Within r²SCAN+rVV10, MgCdSi$_{2}$P$_{4}$ (I$\bar{4}$, No. 82) is found to have a ρ of 3.15 g/cm^3, an energy above the convex hull of competing phases of -2 meV per atom and a cohesive energy of the solid of 3.77 eV per atom.